Crystal & Symmetry & Case & Theory & Remark & Defect formation enthalpy ΔH$_{f}$ [eV] \\
\hline
Mn$_{2}$Rh$_{6}$B & Fm$\bar{3}$m & neutral H interstitial (H$_\text{i}$), supercell size: 36 atoms, reference: pure elements & DFT (r2SCAN) & - & -0.12 \\
BaSrGeO$_{4}$ & P2$_{1}$/m & neutral vacancy on the O sublattice (VO) (site 3 of 3), supercell size: 28 atoms, reference: pure elements & DFT (r2SCAN) & - & 4.25 \\
Y$_{2}$Sc$_{2}$In$_{3}$N$_{7}$ & R3m & neutral Sc on the Y site (ScY) (site 1 of 2), supercell size: 42 atoms, reference: pure elements & hybrid DFT (HSE06) & doubtful: it includes the strain energy of another functional's geometry & -0.38 \\
Mg$_{2}$CdZn$_{3}$O$_{6}$ & Pm & neutral native Cd interstitial (Cd$_\text{i}$), supercell size: 24 atoms, reference: pure elements & r2SCAN+D3(BJ)-ATM & - & 3.54 \\
Pd$_{2}$Au$_{3}$In$_{3}$ & P31m & neutral Au on the Pd site (AuPd), supercell size: 24 atoms, reference: pure elements & optB88-vdW & doubtful: it includes the strain energy of another functional's geometry & 1.02 \\
UPd2Al3 & P6/mmm & neutral Al vacancy, 36-atom cell, from the pure elements & DFT (PBEsol) & not the ground state & 1.87 \\
TaNb$_{5}$As$_{2}$P$_{4}$ & P1 & neutral As on the Nb site (AsNb) (site 5 of 5), supercell size: 48 atoms, reference: pure elements & hybrid DFT (HSE06) & doubtful: it includes the strain energy of another functional's geometry & 4.67 \\
Mg$_{3}$NiIn$_{3}$Ge$_{2}$ & P31m & neutral Ge on the Mg site (GeMg), supercell size: 27 atoms, reference: pure elements & PET-OMat-S (machine-learned potential) & doubtful: it relaxed to a cell whose proportions differ from the given one's by over 8% & 0.78 \\
Ge$_{2}$TeS$_{2}$ & Cc & neutral S on the Te site (STe), supercell size: 30 atoms, reference: pure elements & hybrid DFT (HSE06) & - & -0.45 \\
Pb6SnS7 & Immm & neutral Cu interstitial, 28-atom cell, from the pure elements & MACE-MPA-0 (machine-learned potential) & - & 0.75 \\
Ta$_{3}$IrRh$_{2}$ & P4/mmm & neutral vacancy on the Ta sublattice (VTa) (next to 4 Ir, 4 Rh and 4 Ta), supercell size: 24 atoms, reference: pure elements & hybrid DFT (HSE06) & doubtful: it includes the strain energy of another functional's geometry & 2.65 \\
TiTa5C3 & R3 & neutral Ta vacancy (site 2 of 3), 36-atom cell, from the pure elements & DFT (r2SCAN) & - & 5.70 \\
Pd$_{11}$In$_{5}$ & P2/m & neutral vacancy on the Pd sublattice (VPd) (site 2 of 7), In-rich environment, 32 atoms per supercell & PET-OMAD-S (machine-learned potential) & - & 0.45 \\
In$_{5}$PAsSb$_{3}$ & Imm2 & neutral vacancy on the Sb sublattice (VSb) (site 1 of 3), supercell size: 30 atoms, reference: pure elements & DFT (PBEsol) & - & 2.04 \\
HfZrGe2O8 & Pm & neutral Zr-on-Hf antisite, 48-atom cell, from the pure elements & revTPSS & doubtful: it includes the strain energy of another functional's geometry & 0.47 \\
WMoGe$_{4}$ & Cmmm & neutral vacancy on the W sublattice (VW), supercell size: 36 atoms, reference: pure elements & BLYP & doubtful: it includes the strain energy of another functional's geometry & 0.29 \\
WPt$_{9}$In$_{2}$ & P4/mmm & neutral Pt on the In site (PtIn), supercell size: 24 atoms, reference: pure elements & r2SCAN+SOC & doubtful: it includes the strain energy of another functional's geometry & 1.79 \\
TbCo3B2 & P6/mmm, #191 & neutral cobalt vacancy (V_Co), 36-atom cell, from the pure elements & DFT (PBEsol) & - & 2.76 \\
InAl$_{3}$N$_{4}$ & P2$_{1}$ & neutral Al on the In site (AlIn), supercell size: 32 atoms, reference: pure elements & r2SCAN+SOC & doubtful: it includes the strain energy of another functional's geometry & -3.00 \\
Sr$_{3}$Al$_{2}$SnO$_{9}$ & P$\bar{3}$m1 & neutral vacancy on the Sr sublattice (VSr) (site 2 of 2), supercell size: 45 atoms, reference: pure elements & DFT (r2SCAN) & - & 10.04 \\
Zr$_{5}$P$_{2}$Se$_{4}$ & C2/m & neutral native P interstitial (P$_\text{i}$), supercell size: 33 atoms, reference: pure elements & rVV10 & - & 1.92 \\
Tl2SnTe5 & Fmmm & neutral Te-on-Tl antisite (next to 12 Te and 2 Tl), 32-atom cell, from the pure elements & SOGGA & doubtful: it includes the strain energy of another functional's geometry & 1.50 \\
Ta2NbWSi8 & P2/m & neutral Nb-on-Ta antisite (site 1 of 2), 24-atom cell, from the pure elements & MACE-MPA-0 (machine-learned potential) & - & -0.20 \\
Y$_{5}$Ni$_{2}$Sn & Fmmm & neutral vacancy on the Sn sublattice (VSn), supercell size: 32 atoms, reference: pure elements & MACE-MPA-0 (machine-learned potential) & - & 2.95 \\